Simulation summary

crystal; system; theory; remark; result
CH3OH* → CH2OH* + H* on Ru(0001) with 3.1 Me-amd per nm²; 1.59 nm² cell, Me-amd: N,N'-dimethylacetamidinate; harmonic transition-state theory on RPBE//rev-vdW-DF2; -; "log10 of the backward rate constant in s⁻¹ (300 °C, per site at unit coverages) 5.0; log10 of the reaction probability per collision from the gas (300 °C, if the layer doesn't block it) -21.4"
dissociation of adsorbed Rh(CH3C(O)CHC(CH2)O)(CO)2 into adsorbed Rh(CO)2 and adsorbed CH3C(O)CHC(CH2)O on Rh(111); -; harmonic transition-state theory on r2SCAN+rVV10//rev-vdW-DF2; "the same calculation in rev-vdW-DF2 missed its lab check on barriers; a ligand is bound by another atom than usual; DFT didn't follow the whole path; the slab's lower magnetic state isn't used"; log10 of the backward rate constant in s⁻¹ (300 °C, per site at unit coverages) 6.6
the reaction SiH2I2* → SiHI2* + H* on Ni-terminated δ-Ni2Si(100) (axes b < a < c) precovered with 13.4 Si per nm²; 1.05 nm² cell; harmonic transition-state theory on RPBE//rev-vdW-DF2; the surface itself rearranges; "log10 of the backward rate constant in s⁻¹ (300 °C, per site at unit coverages) -3.2; log10 of the reaction probability per collision from the gas (300 °C) -10.5"
reaction Al(C2H5)2(EtCp)* → Al(C2H5)2* + (EtCp)* on Al/Ru-terminated RuAl(110); -; harmonic transition-state theory on r2SCAN+rVV10//rev-vdW-DF2; "the same calculation in rev-vdW-DF2 missed its lab check on barriers; the slab's lower magnetic state isn't used"; "log10 of the backward rate constant in s⁻¹ (300 °C, per site at unit coverages) 7.4; log10 of the reaction probability per collision from the gas (300 °C) 0.0"
reaction H2O2* → 2 OH* on Mo(110) precovered with 1.1 PhMe per nm²; in-plane cell area 1.75 nm²; harmonic transition-state theory on RPBE//rev-vdW-DF2; "a lower path, on which other bonds change too, may exist; no saddle, as the path falls straight to the products; may be too fast, as any rise to the separated fragments isn't counted; a reactant or product has no intact minimum"; log10 of the backward rate constant in s⁻¹ (300 °C, per site at unit coverages) -26.8
the reaction CNH* → CN* + H* on Si/Ti-terminated Ti5Si3(0001); -; harmonic transition-state theory on optB88-vdW//rev-vdW-DF2; "the same calculation in rev-vdW-DF2 missed its lab check on barriers; the program warned about an electronic state"; log10 of the backward rate constant in s⁻¹ (300 °C, per site at unit coverages) 4.0
elementary step Si2H6(ads) + Br(ads) → SiH3SiH2(ads) + HBr(ads) on Si-terminated Mo3Si(110) at a precoverage of 7.4 Br nm⁻²; in-plane cell area 1.35 nm²; harmonic transition-state theory on optB88-vdW//rev-vdW-DF2; "the same calculation in rev-vdW-DF2 missed its lab check on clean surfaces' barriers; the layer rearranges into a higher form than its reference, and a lower one may exist; an adsorbed state may be short-lived; the barrier may be too low, as DFT didn't follow the whole path"; log10 of the backward rate constant in s⁻¹ (300 °C, per site at unit coverages) 2.9